Calculated properties

RbNa2AgO2 (I4/mmm) | PBEsol | lowest optical phonon at the zone centre (negative if imaginary): 65.95 cm⁻¹
ordered HgSe0.125Te0.875 (R3m) | Stillinger-Weber (force field) | lowest optical phonon at the zone centre (negative if imaginary): 14.08 cm⁻¹
WSi4C5 (R3m) | MACE-MPA-0 (machine-learned potential) | lowest optical phonon at the zone centre (negative if imaginary): 92.69 cm⁻¹
Be4CdTe5 (P3m1) | PET-MAD-S 1.6 (machine-learned potential) | lowest optical phonon at the zone centre (negative if imaginary): 20.17 cm⁻¹
ZrSiC2 (Pmm2) | rev-vdW-DF2 | lowest optical phonon at the zone centre (negative if imaginary): 165.3 cm⁻¹
Ni2AgIr4 (Imm2) | PET-OMat-S (machine-learned potential) | lowest optical phonon at the zone centre (negative if imaginary): 59.03 cm⁻¹
Hf2NbFe4Ge4 (Immm) | MACE-MPA-0 (machine-learned potential) | lowest optical phonon at the zone centre (negative if imaginary): 60.34 cm⁻¹
LiNbOsSn (F-43m) | PBEsol | lowest optical phonon at the zone centre (negative if imaginary): 177.4 cm⁻¹ | mean electronic relative permittivity: 25.45 | long-wavelength refractive index (mean over directions): 5.045 | birefringence (extraordinary less ordinary index): 0.000